amorphous SiO₂ with 4.1 OH/nm², (cyclopentadienyl)indium adsorbed, lateral cell area: 1.45 nm²
functional: transition-state theory on optB88-vdW//r2SCAN+rVV10
remark: not checked against measurements; one patch of a glass that a learned potential made; the reference surface relaxed to a lower form; the slab has a lower form
Arrhenius activation energy of molecular desorption (250 °C): 0.90 eV
log10 of the rate constant of molecular desorption in s⁻¹ (150 °C): 5.2
log10 of the rate constant of molecular desorption in s⁻¹ (250 °C): 7.3
log10 of the rate constant of molecular desorption in s⁻¹ (350 °C): 8.6
log10 of the rate constant of molecular desorption in s⁻¹ (450 °C): 9.6